formula  space group  case  theory  remark  result
monoclinic HfO$_{2}$Sc$_{6}$Zr  Cm  -  DFT-PBEsol  -  mean atomic volume 18.3 A^3/atom
hexagonal BaO$_{9}$Si$_{4}$  P$\bar{6}$c2  point defect $\mathrm{Br_{O}}$ (2-fold site), substitution level 1/18  DFT-PBEsol  doubtful: the cell isn't fully relaxed  total magnetization of the cell 1 Bohr magnetons; maximum site-projected spin moment 0.099 Bohr magnetons
CaRh2GaGe  P4/nmm  -  DFT-PBEsol  without LO-TO splitting  highest phonon wavenumber at q = 0 (without LO–TO splitting) 270 cm-1
AuCu6Sn5  P-6m2  Mn substituting for Cu (site 1 of 3), 1 in 18  DFT (LDA)  doubtful: it includes the strain energy of another functional's geometry  substitution energy 1.00 eV
monoclinic AlIn$_{2}$P$_{3}$(0 1 0) surface  Cm  film thickness 12.2 Å  DFT-PBEsol  -  IP 5.38 eV
tetragonal Co$_{2}$Ga$_{2}$Sr(1 0 0) surface  I4/mmm  film thickness 4.1 Å  DFT (r2SCAN)  -  work function 3.29 eV
orthorhombic Mn$_{2}$Ni$_{5}$Si  Pbam  point defect $\mathrm{Co_{Mn}}$, substitution level 1/8  DFT-PBEsol  -  density of states within about 0.4 eV of the Fermi energy 0.763 states/eV per atom; spin polarization near the Fermi level -17.44 %; total magnetization of the cell 33.99 Bohr magnetons; maximum site-projected spin moment 3.228 Bohr magnetons
SrCaAuAl  Amm2  neutral Al-on-Sr antisite, 24-atom cell  HISS  -  density of states within about 0.4 eV of the Fermi energy 0.509 states/eV per atom
rhombohedral Al$_{4}$Co$_{2}$NiRh  R$\bar{3}$m  point defect $\mathrm{Pb_{Al}}$ (8-fold site), 6.25% Pb doping  vdW-DF2  -  density of states within about 0.4 eV of the Fermi energy 0.495 states/eV per atom; spin polarization near the Fermi level -3.09 %; total magnetization of the cell 5.629 Bohr magnetons; maximum site-projected spin moment 0.580 Bohr magnetons
orthorhombic Ag$_{2}$S$_{2}$SeSn  Cmc2$_{1}$  -  PET-OMAD-S (machine-learned potential)  -  formation energy -0.22 eV/atom
ordered MoS$_{0.5}$Se$_{1.5}$  -  point defect $\mathrm{Te_{Se}}$ (site 2 of 3) in a sheet, substitution level 1/18  optB88-vdW  doubtful  IP 5.77 eV
tetragonal Ag$_{2}$AlPd$_{2}$(1 1 0) surface  I4/mmm  film thickness 4.1 Å  DFT (r2SCAN)  doubtful  density of states within about 0.2 eV of the Fermi energy 0.379 states/eV per atom